| formula | symmetry | method | volume [Å³ per atom] |
|---|---|---|---|
| FeCo10B3 | Fm-3m | DFT (r2SCAN) | 10 |
| ZrTaO4 | P21/c | r2SCAN+rVV10 | 12 |